First-principles data

We ran GGA-PBEsol on Ta3WC4 [R-3m] and found that its density of states within about 0.2 eV of the Fermi energy is 0.339 states/eV per atom.
When Nb2CN [No. 123] (biaxially strained by -1% in the (001) plane) is calculated with LDA, the density of states within about 0.2 eV of the Fermi energy is 0.434 states/eV per atom and the Fermi-surface average of v_F is 7.751 10⁵ m/s.
We ran GGA-PBE on Li2PdSb [No. 216] and found that its density of states within about 0.2 eV of the Fermi energy is 0.309 states/eV per atom and its Fermi-surface average of v_F is 8.151 10⁵ m/s.
We ran WC on Zr4PtZn [C2/m] (+1% uniaxial strain along [100]) and found that its density of states within about 0.2 eV of the Fermi energy is 0.694 states/eV per atom.
When Ta2O4Te [No. 12] (pressurized to 6 GPa) is calculated with GGA-PBE (remark: doubtful), the density of states within about 0.2 eV of the Fermi energy is 0.117 states/eV per atom.
When Pd3Li [No. 221] is calculated with GGA-PBE, the density of states within about 0.2 eV of the Fermi energy is 0.986 states/eV per atom, the Fermi-surface average of v_F is 3.084 10⁵ m/s, the G_Hill is 41.16 GPa, the modulus of elasticity (Hill average) is 111.0 GPa, the elastic stiffness coefficient c11 is 152.3 GPa and the elastic stiffness coefficient c12 is 106.8 GPa.
We ran GGA-PBEsol on LiTaF3 [P63/mmc] and found that its density of states within about 0.2 eV of the Fermi energy is 0.896 states/eV per atom.
When Ti3Bi [No. 194] is calculated with r²SCAN, the density of states within about 0.2 eV of the Fermi energy is 1.481 states/eV per atom.
When TaNbP2 [P-6m2] is calculated with LDA+SOC, the density of states within about 0.2 eV of the Fermi energy is 0.589 states/eV per atom and the Fermi-surface average of v_F is 3.441 10⁵ m/s.
When InGa4PSb4 [R3m] (+2% biaxial strain in the (10-10) plane) is calculated with GGA-PBEsol, the density of states within about 0.2 eV of the Fermi energy is 0.079 states/eV per atom, the strain energy per atom is 6.704 meV atom⁻¹ and the avg. in-plane stress (+ = tension) is 1.904 GPa.
We ran r2SCAN+rVV10 on Sr2Bi2Te5 [No. 164] and found that its density of states within about 0.2 eV of the Fermi energy is 0.958 states/eV per atom.
When ZrHfNbN3 [No. 44] (constrained to the ZrTiNbN3 lattice) is calculated with GGA-PBE, the density of states within about 0.2 eV of the Fermi energy is 0.306 states/eV per atom.
We ran GGA-PBE on PbSiAs2 [No. 160] and found that its density of states within about 0.2 eV of the Fermi energy is 0.512 states/eV per atom.
We ran GGA-PBE on PtCu2 [I4/mmm] and found that its density of states within about 0.2 eV of the Fermi energy is 0.354 states/eV per atom and its Fermi-surface average of v_F is 8.171 10⁵ m/s.
We ran LDA (VWN) on purple plague (AuAl2) and found that its density of states within about 0.2 eV of the Fermi energy is 0.305 states/eV per atom and its Fermi-surface average of v_F is 10.90 10⁵ m/s.
We ran RPBE on ZrWC [No. 156] and found that its density of states within about 0.2 eV of the Fermi energy is 0.524 states/eV per atom and its Fermi-surface average of v_F is 2.051 10⁵ m/s.